| formula | symmetry | system | theory | remark | result |
|---|---|---|---|---|---|
| Sc2VAlO6 | R3 | Sn substituting for V, 1 in 4 | r2SCAN meta-GGA | - | net magnetic moment of the simulation cell (spin only) 7 μ_B; maximum spin magnetic moment on a single atom 1.799 μ_B |
| ZrTaV2Ge2 | P4mm | Hf substituting for Zr, 1 in 4 | r2SCAN meta-GGA | - | ΔE_sub 0.15 eV |
| SnSi3C2Ge2 | Fmm2 | (110) surface, 4.9 Å film | DFT (PBEsol) | - | ionisation energy 4.75 eV |
| tetragonal Sr2SnO4 (strontium orthostannate) | P42/ncm, no. 138 | C-on-O substitution (site 1 of 3), site fraction 1/16 | WC | - | net magnetic moment of the simulation cell (spin only) 2 μ_B; maximum spin magnetic moment on a single atom 1.552 μ_B |
| NaF3 | R-3m | (11-20) surface, 7.4 Å film | r2SCAN meta-GGA | - | EA 6.00 eV |
| (111)-oriented cubic Hf6Zr2N surface | Fm-3m, no. 225 | d_slab = 5.1 Å | DFT (PBEsol) | - | surface energy σ 1.83 J/m^2 |
| (001)-oriented cubic Ca3Ni4In4 surface | I-43m, no. 217 | d_slab = 11.5 Å | DFT-LDA | - | WF 4.29 eV |
| (010)-oriented monoclinic LiCdInSe3 surface | Cm, no. 8 | d_slab = 8.4 Å | r2SCAN meta-GGA | - | ionisation energy 6.19 eV |
| tetragonal CaRhNiSi2 | I-4m2, no. 119 | - | MACE-MPA-0 (machine-learned potential) | - | C44 55.07 GPa; Poisson's ratio (Voigt–Reuss–Hill average) 0.279; longitudinal sound speed in the polycrystalline material 5.479 km s⁻¹; v_t (polycrystal) 3.035 km s⁻¹; Debye temperature from elastic constants 398.0 K |
| tetragonal Ti2MoPd | P4/mmm, no. 123 | Re-on-Mo substitution, site fraction 1/8 | DFT (PBEsol) | - | ΔE_sub -0.60 eV |
| trigonal Zr2TiSn2Se10 | P3m1, no. 156 | neutral vacant Se site (site 7 of 10), pure-element reservoirs, 45-atom supercell | rVV10 | - | formation energy E_f 0.90 eV |
| Ge2SnF8 | - | sheet | DFT-LDA | - | EA 3.97 eV |
| Sb8Te3 | C2/m | I substituting for Te (6-fold site), 1 in 9 | SevenNet-l3i5 (machine-learned potential) | doubtful: it includes the strain energy of another functional's geometry | ΔE_sub -0.11 eV |
| Ruddlesden-Popper Sr3Fe2O6 | I4/mmm | (101) surface, 7.5 Å film | r2SCAN meta-GGA | not the ground state | maximum spin magnetic moment on a single atom 3.854 μ_B |
| WTi2VC4 | R-3m | neutral V-on-W antisite, 32-atom cell | r²SCAN+SOC | - | near-Fermi-level density of states (DOS, window half-width ≈ 0.4 eV) 0.376 states/eV per atom |
| orthorhombic La3Y2Au3 | Immm, no. 71 | - | DFT (PBEsol) | - | atomic volume 27.0 Å3/atom |
| orthorhombic Ir4CuPd3 | C222, no. 21 | - | r2SCAN meta-GGA | - | crystallographic density D_x 16.99 g/cm³; mean nearest-neighbour (NN) spacing 2.694 Å; lattice constant a 5.428 Å; b-axis lattice constant 7.611 Å; length of lattice vector c 5.449 Å; mean bond length at the Cu site for 12-fold coordination 2.704 Å |
| Ti2NiZn5 | I4/mmm | neutral Ti-on-Zn antisite (next to 4 Ni and 8 Zn), 32-atom cell | DFT (PBEsol) | - | near-Fermi-level density of states (DOS, window half-width ≈ 0.4 eV) 0.650 states/eV per atom |
| Sr2MgZn4Si3 | P-4m2 | - | DFT-LDA | - | near-Fermi-level density of states (DOS, window half-width ≈ 0.4 eV) 0.258 states/eV per atom |
| Sr2Au | Pnnm | - | HSE12s | - | near-Fermi-level density of states (DOS, window half-width ≈ 0.4 eV) 0.583 states/eV per atom |
| LuScTaNbO8 | P2 | - | SevenNet-0 (machine-learned potential) | - | bulk modulus B_0 151 GPa |
| Sb2STe2 | - | nanosheet | LAK | - | calculated max. energy gap near E_F 1.068 eV; calculated electronic gap between occupied and empty levels 1.068 eV |
| hexagonal WC | P-6m2 | Si substituting for C, 25% Si | HSE06 hybrid DFT | - | near-Fermi-level density of states (DOS, window half-width ≈ 0.4 eV) 0.173 states/eV per atom |
| triclinic HgI2Cl | P1, no. 1 | Te-on-I substitution (site 3 of 4), site fraction 1/16 | PET-OMat-S+D3(BJ) (machine-learned potential) | - | ΔE_sub 1.35 eV |